Computed values

crystal; symmetry; theory; remark; formation energy [eV per atom]
RuGe3O8; Immm, no. 71; GGA-PBEsol; -; -1.56
B11 TiAu; -; r²SCAN; -; -0.49
Ir7Sn; Fm-3m, no. 225; PET-MAD-S 1.6 (machine-learned potential); -; 0.00
TiMoTaO6; P-31c, no. 163; GGA-PBEsol; -; -2.55
Cu3Ga; Fm-3m; MACE-MPA-0 (machine-learned potential); -; -0.08
Bi2RuFeO6; C2/m; TPSS; doubtful: it includes the strain energy of another functional's geometry; -0.98
LaMnCuP2; F222; SOGGA; doubtful: it includes the strain energy of another functional's geometry; -0.87
Ti4CoAg3; P4/mmm, no. 123; PET-OMat-S (machine-learned potential); -; -0.04
Na4SnPb3Br12; I4/m, no. 87; HSE06; -; -1.18
CaMgAu4; F-43m, no. 216; HSE06; doubtful: it includes the strain energy of another functional's geometry; -0.47
BeK2SiTeSe3; P1, no. 1; BEEF-vdW; doubtful: it includes the strain energy of another functional's geometry; -0.79
Al6N3As2Bi; Cm, no. 8; r²SCAN; -; -0.62
HgPb2Sn2Te5; R3m, no. 160; GGA-PBEsol; -; -0.26
InAl2; P-3m1; r²SCAN; -; 0.19
TiVSn2S8; P2/m; r²SCAN+D3(BJ); -; -0.87
Hf2CoNiSi4; Pm, no. 6; optPBE-vdW; doubtful: it includes the strain energy of another functional's geometry; -0.51
AgAu8In3; R3m, no. 160; r²SCAN; -; -0.04
TaCo4Ge5; P4/mmm, no. 123; optB86b-vdW; doubtful: it includes the strain energy of another functional's geometry; -0.03
ZrRuFeSn; F-43m, no. 216; RPA@r²SCAN; -; -0.45
FeCoPBr; Pmm2, no. 25; LDA; doubtful: it includes the strain energy of another functional's geometry; -0.21
Sr2MgIn3; Cm; HSE06; -; -0.46
BiNbO4; I41/a; SCAN; doubtful: it includes the strain energy of another functional's geometry; -2.19
ZrMo3S2Te6; P3m1, no. 156; r²SCAN+rVV10; -; -0.53
Zr2PdCu3Al2; P3m1; LDA; doubtful: it includes the strain energy of another functional's geometry; -0.50